Simulation summary

* MnCl2 + Cl⁻ channel of DEA to gaseous MnCl3: r2SCAN-D4//ωB97X-D3(BJ) (remark: not checked against measurements) 0 K thermochemical threshold energy -1.34 eV
* the gas-phase dissociative electron attachment e⁻ + SnMe2(tBu) → SnMe2 + tBu⁻: PBE0-D3(BJ)//ωB97X-D3(BJ) (remark: not checked against measurements) 0 K thermochemical threshold energy 1.47 eV
* gas-phase dissociative ionization e⁻ + MgCp(SH) → Mg(SH) + Cp⁺ + 2 e⁻: B2GP-PLYP-D3(BJ)//ωB97X-D3(BJ) (remark: not checked against measurements) 0 K thermochemical threshold energy 11.76 eV
* Br⁻ + MoO2⁺ ion-pair channel of gas-phase MoO2Br under electron impact: PBE0-D3(BJ)//ωB97X-D3(BJ) (remark: not checked against measurements) 0 K thermochemical threshold energy 9.34 eV
* gas-phase dissociative ionization e⁻ + Ta(NtBu)(OH) → Ta(NtBu) + OH⁺ + 2 e⁻: B2GP-PLYP-D3(BJ)//ωB97X-D3(BJ) (remark: not checked against measurements) 0 K thermochemical threshold energy 18.00 eV
* gas-phase ion-pair formation e⁻ + HfCp2Me → HfCp2⁺ + CH3⁻ + e⁻: r2SCAN-D4//ωB97X-D3(BJ) (remark: not checked against measurements) 0 K thermochemical threshold energy 8.52 eV
* SiHI + Br⁻ channel of DEA to gaseous SiHBrI: CCSD(T)//ωB97X-D3(BJ) (remark: not checked against measurements) 0 K thermochemical threshold energy -0.70 eV
* gas-phase dissociative ionization e⁻ + ZrCl3(NHMe) → ZrCl3⁺ + NHMe + 2 e⁻: ωB97M-V//ωB97X-D3(BJ) (remark: not checked against measurements) 0 K thermochemical threshold energy 11.89 eV
* gas-phase ion-pair formation e⁻ + furan → C4H3O⁺ (SMILES [c]1ccoc1) + H⁻ + e⁻: r2SCAN-D4//ωB97X-D3(BJ) (remark: not checked against measurements) 0 K thermochemical threshold energy 12.98 eV
* the gas-phase dissociative electron attachment e⁻ + B(SiMe3)Cl2 → BCl2⁻ + SiMe3: PBE0-D3(BJ)//ωB97X-D3(BJ) (remark: not checked against measurements) 0 K thermochemical threshold energy 2.53 eV
* gas-phase dissociative ionization e⁻ + RhCp(thf) → RhCp + THF⁺ + 2 e⁻, thf: tetrahydrofuran: B2GP-PLYP-D3(BJ)//ωB97X-D3(BJ) (remark: not checked against measurements) 0 K thermochemical threshold energy 10.17 eV
* the gas-phase dissociative ionization e⁻ + W(CO)2(NO) → W(CO)(NO) + CO⁺ + 2 e⁻: PBE0-D3(BJ)//ωB97X-D3(BJ) (remark: not checked against measurements) 0 K thermochemical threshold energy 16.16 eV
* the gas-phase dissociative ionization e⁻ + RhCp(CO)(NMe3) → Rh(CO)(NMe3)⁺ + Cp + 2 e⁻: ωB97M-V//ωB97X-D3(BJ) (remark: not checked against measurements; a ground state's spin is unsure) 0 K thermochemical threshold energy 9.46 eV
* gas-phase dissociative ionization e⁻ + ZrMeF3 → ZrF3⁺ + CH3 + 2 e⁻: B2GP-PLYP-D3(BJ)//ωB97X-D3(BJ) (remark: not checked against measurements) 0 K thermochemical threshold energy 11.06 eV
* the gas-phase dissociative electron attachment e⁻ + RuI2(CO) → RuI(CO) + I⁻: CCSD(T)//ωB97X-D3(BJ) (remark: not checked against measurements; a ground state's spin is unsure) 0 K thermochemical threshold energy -0.55 eV
* gas-phase EI fragmentation MoHF5 + e⁻ → [MoHF4]⁺ (rearrangement ion) + F + 2e⁻: r2SCAN-D4//ωB97X-D3(BJ) (remark: not checked against measurements; lacks the spin-orbit correction) 0 K thermochemical threshold energy 13.40 eV